Relaxed structures from a DFT study of S on C's site at the Si core of the 90° Shockley partial in SiC (F-43m)

They can include metastable forms and reference structures, such as a clean host or a free molecule. Learned potentials proposed many of the starting structures, and made any amorphous part.

The defect in the dipole's cell (C287SSi288, charge +1, net moment 1 μB), relaxed in r2SCAN:
576
Lattice="15.0888 -15.1411 0.0158 16.9147 15.1411 -0.0209 0 0 12.3218" pbc="T T T"
C 12.054 -10.42 0.009
Si 13.835 -9.781 0.01
C 8.439 -7.896 0.015
C 13.822 -7.884 0.007
Si 15.609 -7.254 0.005
C 15.646 -5.363 0.005
C 20.927 -5.38 0.006
Si 22.7 -4.785 0.022
Si 12.108 -4.725 0.004
Si 17.436 -4.731 0.003
C 22.754 -2.901 0.024
C 27.843 -2.918 0.008
Si 2.859 -2.192 0.011
C 2.611 -0.306 0.029
C 14.313 -0.304 0.003
Si 0.802 0.323 0.003
Si 6.018 0.389 0.004
C 16.287 2.217 -0.002
C 27.267 2.154 0.006
Si 18.087 2.846 -0.006
Si 29.042 2.824 -0.007
Si 12.829 2.904 -0.002
C 18.155 4.736 0.001
C 23.547 4.676 0.029
C 12.866 4.766 0.005
Si 25.348 5.313 0.002
Si 14.631 5.38 0.002
Si 19.949 5.352 0.005
C 9.339 7.242 -0.003
C 14.635 7.256 0.006
C 19.963 7.253 0.003
Si 11.103 7.853 0.019
Si 16.398 7.888 0
Si 21.748 7.879 0.006
C 11.08 9.714 0.047
C 16.36 9.775 -0.004
C 21.724 9.787 -0.003
Si 12.825 10.355 0.005
Si 18.122 10.408 -0.007
C 18.024 12.298 -0.014
Si 14.467 12.906 -0.017
Si 10.921 0.499 0.13
Si 23.543 2.749 0.066
Si 24.523 -2.325 0.17
C 25.057 -0.502 0.606
Si 8.812 0.501 1.157
C 26.59 -0.495 1.317
S 9.424 -2.725 1.425
C 13.051 -12.937 1.547
C 14.736 -10.406 1.549
C 20.028 -10.362 1.53
Si 16.503 -9.77 1.547
C 11.132 -7.9 1.548
C 16.489 -7.883 1.546
C 21.775 -7.88 1.537
Si 12.933 -7.264 1.55
Si 23.545 -7.292 1.55
Si 18.261 -7.248 1.544
C 12.969 -5.355 1.55
C 18.292 -5.367 1.544
C 7.519 -5.336 1.548
Si 9.348 -4.967 1.525
Si 20.068 -4.751 1.546
Si 14.785 -4.729 1.547
C 20.153 -2.868 1.54
C 14.9 -2.837 1.549
Si 16.718 -2.2 1.54
Si 11.684 -2.049 1.545
C 22.174 -0.382 1.49
C 16.949 -0.314 1.526
Si 18.772 0.314 1.498
Si 30.169 0.31 1.511
C 3.256 2.232 1.532
C 13.664 2.241 1.541
C 18.965 2.201 1.528
C 8.446 2.31 1.459
Si 20.796 2.801 1.534
Si 4.974 2.913 1.515
Si 10.201 2.948 1.523
Si 15.442 2.864 1.54
C 15.5 4.745 1.542
C 20.844 4.705 1.543
C 26.242 4.659 1.54
C 10.218 4.793 1.537
Si 6.694 5.407 1.506
Si 11.989 5.383 1.544
Si 17.279 5.372 1.541
C 17.29 7.262 1.541
Si 13.746 7.874 1.547
Si 19.068 7.89 1.541
C 13.712 9.749 1.549
C 19.039 9.788 1.537
Si 15.459 10.395 1.537
Si 20.814 10.429 1.537
C 15.367 12.28 1.524
Si 17.102 12.931 1.524
C 16.884 14.821 1.518
Si 14.81 -12.296 1.55
Si 11.132 -9.82 1.552
Si 7.525 -7.282 1.56
C 23.541 -5.445 1.559
Si 25.291 -4.838 1.625
C 3.819 -2.812 1.556
Si 21.927 -2.272 1.554
Si 26.964 -2.331 1.555
Si 5.585 -2.129 1.566
C 5.335 -0.249 1.607
C 11.802 -0.238 1.598
Si 3.468 0.35 1.562
Si 13.555 0.368 1.563
Si 26.267 2.718 1.553
Si 22.647 5.312 1.569
C 11.987 7.243 1.556
C 22.654 7.236 1.551
C 25.263 -2.996 1.715
C 24.384 2.104 1.657
Si 23.921 0.229 1.87
C 9.089 -0.274 2.9
C 29.276 -0.337 3.011
Si 21.345 0.268 3.019
Si 27.4 0.261 2.963
Si 7.574 2.954 3.01
C 7.579 4.803 3.039
C 15.712 -12.926 3.089
Si 17.459 -12.282 3.092
C 12.05 -10.428 3.091
C 17.393 -10.4 3.086
Si 13.833 -9.786 3.088
Si 19.146 -9.755 3.08
C 8.438 -7.899 3.1
C 13.822 -7.889 3.088
C 19.13 -7.885 3.082
Si 10.242 -7.278 3.097
Si 15.608 -7.256 3.087
Si 20.894 -7.271 3.079
C 15.646 -5.365 3.086
C 20.903 -5.415 3.085
C 10.266 -5.335 3.093
Si 22.669 -4.845 3.092
Si 6.638 -4.658 3.105
Si 12.099 -4.719 3.091
Si 17.436 -4.732 3.084
C 22.677 -3.02 3.089
C 27.846 -2.904 3.102
C 12.209 -2.81 3.123
C 17.543 -2.846 3.083
C 6.62 -2.67 3.103
Si 2.855 -2.195 3.09
Si 14.089 -2.181 3.106
Si 19.334 -2.221 3.079
C 2.62 -0.305 3.086
C 14.322 -0.302 3.115
C 19.552 -0.334 3.057
Si 0.816 0.325 3.07
Si 16.128 0.33 3.089
Si 10.877 0.363 3.104
C 11.016 2.243 3.061
C 16.294 2.217 3.078
C 21.66 2.155 3.097
C 27.242 2.16 3.065
C 5.819 2.356 3.065
Si 18.094 2.844 3.074
Si 29.03 2.813 3.062
Si 12.798 2.864 3.078
C 12.847 4.739 3.083
C 18.161 4.737 3.079
C 23.544 4.674 3.13
Si 25.349 5.309 3.09
Si 9.342 5.402 3.073
Si 14.621 5.367 3.082
Si 19.956 5.355 3.083
C 14.628 7.247 3.085
C 9.337 7.253 3.082
C 19.974 7.263 3.081
Si 11.107 7.848 3.102
Si 16.395 7.883 3.081
Si 21.764 7.895 3.089
C 11.09 9.699 3.129
C 16.358 9.771 3.077
C 21.757 9.826 3.078
Si 12.825 10.358 3.095
Si 18.119 10.406 3.075
C 18.021 12.296 3.064
Si 14.461 12.916 3.056
Si 8.459 -2.02 3.235
Si 6.004 0.51 3.215
Si 23.532 2.75 3.187
Si 24.358 -2.349 3.267
C 23.847 -0.515 3.731
Si 8.097 0.539 4.26
C 22.308 -0.502 4.405
C 26.733 -0.382 4.548
C 8.439 2.334 4.548
C 13.036 -12.941 4.623
Si 14.804 -12.301 4.628
C 14.732 -10.41 4.629
C 20.028 -10.361 4.629
Si 11.15 -9.796 4.635
Si 16.501 -9.773 4.627
C 11.142 -7.887 4.633
C 16.487 -7.887 4.627
C 21.777 -7.879 4.619
Si 12.938 -7.254 4.628
Si 18.258 -7.252 4.623
Si 23.546 -7.282 4.637
Si 7.538 -7.247 4.642
C 12.972 -5.355 4.626
C 18.287 -5.374 4.625
C 23.544 -5.429 4.644
C 7.545 -5.307 4.636
Si 20.062 -4.765 4.623
Si 9.356 -4.678 4.637
Si 14.782 -4.732 4.628
C 20.139 -2.892 4.622
C 3.794 -2.834 4.627
C 14.905 -2.842 4.637
Si 21.91 -2.328 4.612
Si 26.958 -2.274 4.632
Si 16.718 -2.2 4.627
Si 5.543 -2.14 4.648
C 16.951 -0.316 4.625
Si 3.409 0.34 4.646
Si 13.455 0.349 4.648
Si 18.752 0.317 4.605
Si 30.149 0.307 4.57
C 3.251 2.231 4.621
C 13.641 2.225 4.62
C 18.953 2.207 4.618
Si 20.778 2.818 4.622
Si 26.338 2.799 4.639
Si 4.973 2.916 4.619
Si 10.199 2.911 4.601
Si 15.431 2.851 4.617
C 15.494 4.737 4.621
C 20.84 4.72 4.628
C 26.279 4.704 4.624
C 10.216 4.771 4.608
Si 6.697 5.404 4.592
Si 11.985 5.374 4.626
Si 17.276 5.366 4.62
C 11.986 7.237 4.638
C 17.288 7.256 4.62
C 22.662 7.255 4.632
Si 13.747 7.869 4.627
Si 19.066 7.884 4.621
C 13.714 9.742 4.628
C 19.033 9.779 4.614
Si 15.459 10.396 4.616
Si 20.805 10.417 4.618
C 15.366 12.286 4.602
Si 17.103 12.932 4.602
C 16.886 14.824 4.583
Si 25.3 -4.827 4.684
C 25.277 -2.976 4.74
C 9.402 -2.743 4.651
Si 11.309 -2.143 4.665
C 5.157 -0.28 4.68
C 11.584 -0.266 4.695
C 24.556 2.138 4.742
Si 22.646 5.334 4.65
Si 24.988 0.255 4.955
C 7.821 -0.28 5.963
Si 21.518 0.259 6.049
Si 8.309 -2.134 6.128
C 19.641 -0.337 6.104
C 29.359 -0.341 6.126
Si 27.565 0.26 6.082
C 21.692 2.158 6.139
C 5.872 2.26 6.142
Si 7.584 2.945 6.103
C 7.577 4.795 6.127
Si 9.344 5.392 6.147
C 18.023 12.298 6.146
Si 14.466 12.906 6.143
C 15.706 -12.926 6.17
Si 17.453 -12.281 6.171
C 12.054 -10.42 6.174
C 17.392 -10.396 6.167
Si 13.835 -9.78 6.172
Si 19.145 -9.738 6.161
C 8.441 -7.885 6.18
C 13.823 -7.883 6.17
C 19.136 -7.867 6.163
Si 15.609 -7.254 6.168
Si 20.905 -7.251 6.16
Si 10.239 -7.249 6.171
C 15.646 -5.364 6.169
C 20.927 -5.38 6.166
C 10.27 -5.331 6.154
Si 22.7 -4.785 6.183
Si 6.591 -4.699 6.178
Si 12.092 -4.716 6.165
Si 17.435 -4.732 6.166
C 22.755 -2.901 6.185
C 27.843 -2.918 6.168
C 6.517 -2.803 6.17
C 12.199 -2.823 6.164
C 17.547 -2.844 6.166
Si 2.86 -2.194 6.174
Si 14.045 -2.194 6.169
Si 19.345 -2.219 6.155
C 2.609 -0.307 6.19
C 14.3 -0.312 6.165
Si 0.803 0.323 6.163
Si 16.103 0.327 6.153
Si 6.042 0.369 6.177
C 16.282 2.214 6.159
C 27.267 2.155 6.167
C 11.074 2.347 6.153
Si 18.084 2.844 6.156
Si 23.544 2.753 6.227
Si 29.042 2.825 6.156
Si 12.829 2.902 6.161
C 18.154 4.735 6.162
C 23.549 4.681 6.191
C 12.868 4.766 6.166
Si 25.35 5.324 6.167
Si 14.631 5.379 6.163
Si 19.95 5.353 6.167
C 9.339 7.243 6.157
C 14.635 7.256 6.167
C 19.965 7.253 6.164
Si 11.104 7.853 6.18
Si 16.398 7.888 6.161
Si 21.752 7.884 6.17
C 11.08 9.715 6.208
C 16.36 9.774 6.157
C 21.727 9.789 6.159
Si 12.825 10.355 6.166
Si 18.121 10.408 6.155
Si 24.524 -2.325 6.331
Si 10.92 0.503 6.301
C 25.058 -0.501 6.767
Si 8.819 0.515 7.321
C 26.59 -0.495 7.478
C 9.412 -2.738 7.61
C 8.448 2.324 7.624
C 13.051 -12.938 7.707
Si 14.81 -12.295 7.71
C 14.737 -10.406 7.71
C 20.028 -10.362 7.689
Si 11.131 -9.809 7.714
Si 16.504 -9.77 7.708
C 11.13 -7.888 7.71
C 16.49 -7.884 7.707
C 21.774 -7.878 7.697
Si 12.929 -7.255 7.711
Si 23.546 -7.291 7.71
Si 7.542 -7.237 7.721
Si 18.261 -7.248 7.704
C 12.964 -5.351 7.711
C 18.293 -5.368 7.705
C 23.542 -5.445 7.72
C 7.547 -5.299 7.71
Si 20.069 -4.752 7.706
Si 9.363 -4.671 7.673
Si 14.774 -4.728 7.708
C 20.155 -2.869 7.701
C 3.815 -2.812 7.716
C 14.883 -2.837 7.71
Si 21.928 -2.272 7.715
Si 26.964 -2.331 7.716
Si 16.704 -2.202 7.702
Si 5.594 -2.141 7.727
Si 11.348 -2.144 7.689
C 22.176 -0.382 7.651
C 16.942 -0.316 7.687
Si 3.468 0.348 7.721
Si 13.509 0.333 7.721
Si 18.768 0.313 7.659
Si 30.169 0.31 7.671
C 3.256 2.232 7.692
C 13.651 2.222 7.702
C 18.964 2.201 7.689
Si 26.268 2.723 7.713
Si 20.797 2.804 7.695
Si 4.975 2.912 7.673
Si 15.431 2.853 7.701
Si 10.203 2.952 7.685
C 15.496 4.738 7.703
C 20.847 4.71 7.704
C 26.244 4.664 7.701
C 10.22 4.798 7.699
Si 22.653 5.325 7.729
Si 6.693 5.41 7.666
Si 11.991 5.384 7.705
Si 17.276 5.369 7.702
C 11.988 7.244 7.717
C 17.289 7.26 7.702
C 22.666 7.251 7.712
Si 13.747 7.874 7.708
Si 19.068 7.889 7.702
C 13.711 9.749 7.71
C 19.037 9.787 7.697
Si 15.458 10.395 7.697
Si 20.813 10.43 7.697
C 15.365 12.28 7.684
Si 17.099 12.93 7.683
C 16.882 14.821 7.678
Si 25.291 -4.838 7.786
C 5.327 -0.255 7.769
C 11.762 -0.295 7.751
C 24.385 2.106 7.818
C 25.263 -2.996 7.876
Si 23.922 0.23 8.031
C 9.096 -0.272 9.048
Si 27.4 0.261 9.124
C 15.711 -12.925 9.249
C 12.051 -10.427 9.248
C 17.393 -10.4 9.247
Si 13.833 -9.784 9.248
Si 19.146 -9.755 9.24
C 13.823 -7.887 9.247
C 19.13 -7.885 9.243
Si 15.608 -7.256 9.246
Si 20.894 -7.27 9.24
Si 10.235 -7.239 9.244
C 15.646 -5.366 9.245
C 20.904 -5.415 9.246
C 10.255 -5.303 9.236
Si 17.435 -4.733 9.243
Si 6.642 -4.642 9.25
C 17.544 -2.847 9.239
C 6.635 -2.667 9.25
Si 2.846 -2.196 9.243
Si 14.036 -2.186 9.249
Si 19.333 -2.222 9.237
Si 8.597 -2.095 9.153
C 2.614 -0.305 9.244
C 19.552 -0.334 9.216
C 29.276 -0.337 9.172
Si 0.813 0.325 9.229
Si 16.115 0.326 9.246
Si 21.345 0.268 9.179
Si 10.875 0.356 9.249
C 11.017 2.241 9.22
C 16.289 2.214 9.239
C 27.243 2.16 9.225
C 5.817 2.361 9.225
Si 18.091 2.842 9.234
Si 29.031 2.814 9.221
Si 12.795 2.859 9.236
Si 7.573 2.964 9.168
C 12.847 4.737 9.244
C 18.16 4.736 9.239
C 7.577 4.81 9.2
Si 25.351 5.321 9.248
Si 9.342 5.404 9.233
Si 14.62 5.365 9.242
Si 19.956 5.356 9.243
C 14.628 7.245 9.246
C 9.338 7.254 9.243
C 19.975 7.264 9.241
Si 16.394 7.882 9.242
Si 21.767 7.9 9.246
C 16.356 9.77 9.238
C 21.757 9.829 9.238
Si 18.117 10.405 9.234
C 18.015 12.295 9.223
Si 14.461 12.916 9.217
Si 17.458 -12.282 9.251
C 8.441 -7.887 9.258
Si 22.67 -4.845 9.253
Si 12.081 -4.704 9.251
C 22.678 -3.02 9.25
C 27.846 -2.904 9.263
C 12.164 -2.804 9.262
C 14.306 -0.307 9.272
C 21.661 2.157 9.257
Si 23.533 2.754 9.347
C 23.546 4.68 9.29
Si 11.107 7.849 9.263
C 11.09 9.699 9.29
Si 12.825 10.358 9.255
Si 24.358 -2.349 9.428
Si 5.999 0.513 9.362
C 23.847 -0.515 9.892
Si 8.096 0.545 10.371
C 22.308 -0.502 10.565
C 26.734 -0.382 10.709
Si 30.148 0.307 10.731
C 8.437 2.336 10.702
C 16.885 14.824 10.744
C 13.036 -12.941 10.783
Si 14.804 -12.301 10.788
C 14.733 -10.41 10.789
C 20.026 -10.357 10.789
Si 11.15 -9.795 10.788
Si 16.501 -9.772 10.787
C 11.143 -7.886 10.778
C 16.487 -7.887 10.787
C 21.776 -7.878 10.782
Si 12.938 -7.253 10.785
Si 18.258 -7.252 10.783
Si 23.546 -7.281 10.798
Si 7.538 -7.248 10.796
C 12.971 -5.353 10.784
C 18.287 -5.374 10.785
C 23.544 -5.428 10.806
C 7.543 -5.306 10.793
Si 20.062 -4.764 10.783
Si 25.3 -4.826 10.845
Si 9.352 -4.676 10.776
Si 14.782 -4.731 10.785
C 20.139 -2.892 10.781
C 3.782 -2.835 10.778
C 14.904 -2.841 10.775
C 9.388 -2.731 10.764
Si 21.91 -2.328 10.772
Si 26.958 -2.274 10.793
Si 16.717 -2.199 10.777
Si 5.521 -2.138 10.76
Si 11.308 -2.137 10.809
C 5.15 -0.276 10.831
C 16.95 -0.316 10.78
Si 3.403 0.343 10.801
Si 13.456 0.35 10.804
Si 18.752 0.317 10.763
C 3.248 2.233 10.78
C 13.641 2.226 10.782
C 18.953 2.207 10.778
Si 20.778 2.818 10.782
Si 26.338 2.799 10.798
Si 4.969 2.921 10.775
Si 10.197 2.909 10.755
Si 15.43 2.851 10.778
C 15.494 4.737 10.782
C 20.84 4.72 10.788
C 26.279 4.704 10.782
C 10.216 4.77 10.769
Si 22.646 5.334 10.81
Si 6.696 5.406 10.753
Si 11.985 5.374 10.786
Si 17.276 5.366 10.78
C 11.986 7.237 10.799
C 17.287 7.256 10.781
C 22.661 7.256 10.792
Si 13.746 7.868 10.788
Si 19.065 7.884 10.781
C 13.714 9.742 10.789
C 19.031 9.779 10.775
Si 15.458 10.396 10.777
Si 20.803 10.416 10.772
C 15.365 12.285 10.763
Si 17.102 12.932 10.762
C 25.278 -2.976 10.901
C 11.586 -0.264 10.855
C 24.557 2.138 10.903
Si 24.988 0.255 11.115
Si 8.136 -2.046 12.004
C 7.795 -0.238 12.087
Si 21.518 0.258 12.209
Si 27.565 0.26 12.243
C 15.705 -12.926 12.331
Si 17.452 -12.281 12.332
C 17.392 -10.395 12.329
Si 19.144 -9.737 12.323
C 19.135 -7.867 12.324
Si 10.245 -7.286 12.316
Si 20.905 -7.251 12.322
C 10.277 -5.357 12.3
Si 6.584 -4.713 12.32
C 6.476 -2.808 12.306
C 12.236 -2.823 12.308
C 17.546 -2.843 12.321
Si 14.092 -2.188 12.312
Si 19.345 -2.218 12.313
C 19.641 -0.337 12.263
C 29.359 -0.341 12.287
Si 16.115 0.332 12.31
C 21.692 2.156 12.299
C 5.865 2.269 12.3
C 11.071 2.342 12.314
Si 7.584 2.941 12.257
C 7.577 4.792 12.288
Si 9.344 5.39 12.307
